First-principles data

ωB97M-V/SMD//B3LYP-D4 gives the first transition state in the aqueous cleavage of the Si-O bond of SiH-O at a corner of the cage Si4O6, whose other corners bear H (a cluster model of hydrogen silsesquioxane) by H3PO4 (3 further explicit waters, etchant at 1 mol/L, associative path; at this point: Si-O forms) a Si-O Wiberg bond order (bond to the leaving group) of 0.68, a net atomic charge of the silicon centre from intrinsic atomic orbitals of 1.59 e, an IAO-derived partial atomic charge on the O being displaced of -1.01 e and a Si-O WBO (bond being formed) of 0.26.